DFT results

zinc-blende GaAs (F-43m), interstitial Ta, charge +2, spin 3/2, about Td symmetry, nucleus: As with 4 Ga at 2.37 to 2.47 Å, 5.05 Å from the atom with the most spin, mean of 4 alike; DFT-HSE06 (remark: the isotropic part lacks core polarization; in a test radical the isotropic part was over 25% off the all-electron value); ⁷⁵As hyperfine principal component A<sub>1</sub> (ordered by increasing magnitude): 11.4 MHz; intermediate-magnitude principal value of the ⁷⁵As hyperfine tensor: 11.4 MHz; ⁷⁵As hyperfine principal component A<sub>zz</sub> (largest in magnitude): 12.0 MHz